DFT results

HSE06 predicts that La6Ti3S14 (P3) has a calculated lowest direct bandgap of 1.10 eV.